DFT results

Compound; Symmetry; Case; Theory; Remark; Formation energy [eV]
YO; R-3m; neutral O vacancy, 28-atom cell, Y-rich; PET-OMat-S (machine-learned potential); -; 0.52
In1 N7 Sc4 Y2; Imm2; neutral N vacancy (V_N) (site 1 of 7), 28-atom supercell, referenced to the pure elements; DFT-PBEsol; -; 2.20
sodium orthotitanate (Na4TiO4); P-1; neutral Na vacancy (V_Na) (site 2 of 4), 36-atom supercell, referenced to the pure elements; DFT-r2SCAN; -; 4.27
Hg2Zn2Se3Te; P-4m2; neutral Se interstitial, 32-atom cell, from the pure elements; DFT-PBEsol; doubtful: the cell, or its vacuum, may be too small for this result; 1.15
Cd4SnS3Te2; Cm; neutral Te vacancy (next to 3 Cd and 3 Sn), 30-atom cell, from the pure elements; r2SCAN+SOC; doubtful: it includes the strain energy of another functional's geometry; 1.45
In2TeSe; -; neutral Te-on-Se antisite in a sheet, 36-atom cell, from the pure elements; PET-MAD-S 1.6 (machine-learned potential); -; 0.29
ZrNbTi6Si8; P2/m; neutral Ti vacancy (site 1 of 4), 32-atom cell, from the pure elements; BEEF-vdW; doubtful: it includes the strain energy of another functional's geometry; 1.94
As1 Ga2 In5 Sb6; P1; neutral Sb vacancy (V_Sb) (site 1 of 6), 28-atom supercell, referenced to the pure elements; SG4; doubtful: it includes the strain energy of another functional's geometry; 2.52
Ir1 Pt2 Zr1; P4/mmm; neutral Zr vacancy (V_Zr), 32-atom supercell, referenced to the pure elements; PET-OMat-S (machine-learned potential); -; 5.13
ScHf5Si4; P4/m; neutral Si vacancy, 40-atom cell, from the pure elements; r2SCAN+SOC; doubtful: it includes the strain energy of another functional's geometry; 3.49
Nb3MoS7Se; R3m; neutral S vacancy (site 4 of 7), 36-atom cell, from the pure elements; rVV10; -; 2.44
C1 N2 V1 Zr2; P3m1; neutral N vacancy (Vac_N) (next to 6 Zr), 24-atom supercell, referenced to the pure elements; rSCAN; doubtful: it includes the strain energy of another functional's geometry; 3.46
In2NP; Pmm2; neutral In vacancy (next to 4 P), 24-atom cell, from the pure elements; DFT-r2SCAN; -; 2.47
Cl6 K1 Ni1 Rh1; P312; neutral interstitial Rh (Rh_i), 27-atom supercell, referenced to the pure elements; MACE-MPA-0 (machine-learned potential); -; 1.87
Ti7Al; Fm-3m; neutral Al vacancy, 32-atom cell, Al-rich; DFT-r2SCAN; -; 3.68
HfZr2TaSe8; C2/m; neutral Se vacancy (site 2 of 4), 24-atom cell, from the pure elements; rVV10; -; 3.34
Ru6 Si5 Ti1; C2/m; neutral Si vacancy (V_Si) (site 1 of 3), 36-atom supercell, referenced to the pure elements; PET-OMAD-S (machine-learned potential); -; 2.12
Bi1 C2 Ge1 Ti4; P-6m2; neutral antisite Bi on the Ti sublattice (Bi_Ti) (site 2 of 2), 32-atom supercell, referenced to the pure elements; DFT-r2SCAN; -; 6.01
Sn1 Zn2 Zr5; Fmmm; neutral antisite Zr on the Zn sublattice (Zr_Zn), 32-atom supercell, referenced to the pure elements; BEEF-vdW; doubtful: it includes the strain energy of another functional's geometry; 0.66
As2 Ni1 Sr1 V1; I-4m2; neutral vanadium vacancy (Vac_V), 25-atom supercell, referenced to the pure elements; DFT-PBEsol; -; 0.48
ordered CuGa0.5Al0.5O2; Pmma; neutral antisite Cu on the Ga sublattice (Cu_Ga), 32-atom supercell, referenced to the pure elements; DFT-r2SCAN; -; 3.32
Bi1 Ca2 O6 Ta1; R-3; neutral O vacancy (V_O), 30-atom supercell, referenced to the pure elements; optB88-vdW; doubtful: it includes the strain energy of another functional's geometry; 4.67
ordered In0.5Ga0.5S; I4/mcm; neutral interstitial S (S_i), 32-atom supercell, referenced to the pure elements; DFT-HSE06; doubtful: it includes the strain energy of another functional's geometry; 1.82
In3 Mg1 Pd3; R-3m; neutral Pd vacancy (V_Pd), 28-atom supercell, referenced to the pure elements; DFT-PBEsol; -; 1.11